Simulation summary

According to HSE, monoclinic Ca₂Ni(OH)₆ in P2₁/c (window: 50 180) has a strongest infrared line between 50 and 180 cm⁻¹ in HSE06 of 150 cm⁻¹, a strength of the strongest infrared line between 50 and 180 cm⁻¹ in HSE06 of 431 km/mol per formula unit, a strength per volume of all the infrared lines between 50 and 180 cm⁻¹ in HSE06 of 6.45 km/mol per Å³, a share of the strongest infrared line between 50 and 180 cm⁻¹ in the strength of all, in HSE06 of 6 % and a highest vibration at Γ, without the longitudinal shift, in HSE06 of 3817 cm⁻¹.